Computed values

PET-MAD-S 1.6 (machine-learned potential) predicts that Mg3P2 (P-3m1) has a lowest optical phonon at the zone centre (negative if imaginary) of 162.4 cm⁻¹. PBE predicts that GaAlAsSb (R3m) (+1% biaxial strain in the (0001) plane) has a lowest optical phonon at the zone centre (negative if imaginary) of 52.68 cm⁻¹. rigid-ion Morse (force field) gives ZrO2 (Pca2_1) (+1% (001) biaxial strain, out-of-plane dimension fixed) a lowest optical phonon at the zone centre (negative if imaginary) of 181.0 cm⁻¹. PBEsol gives Ca2ZrTiO6 (P4mm) a lowest optical phonon at the zone centre (negative if imaginary) of 93.02 cm⁻¹, a mean electronic relative permittivity of 4.631, a long-wavelength refractive index (mean over directions) of 2.152 and a birefringence (extraordinary less ordinary index) of -0.089.